* Bi4Sb4Te11Se (space group Pm): PBEsol+D3 (remark: doubtful: it includes the strain energy of another functional's geometry) ΔE_mix vs. C2/m BiSbTe3 and C2/m BiSbSe3 7.372 meV per atom